Simulation summary

Formula; Space group; Case; Theory; Result
HgZnS2; Cm; -3% uniaxial strain along [010]; Stillinger-Weber (force field); volume 22.2 Å³ per atom
Sc2GaAlO6; P-6m2; -2.4% biaxial strain in the (0001) plane; r²SCAN; volume 10.5 Å³ per atom
CuAlSSe; R3m; -; PBEsol+D3(BJ); "hole mass (harmonic mean over directions) 0.353 m_e; shear modulus (Hill average) 27.43 GPa; Young's modulus (Hill average) 73.64 GPa; elastic constant C11 146.1 GPa; elastic constant C12 78.98 GPa"
K3Cl2Br; P-3m1; -1% biaxial strain in the (0001) plane; LDA (VWN); hole mass (harmonic mean over directions) 1.340 m_e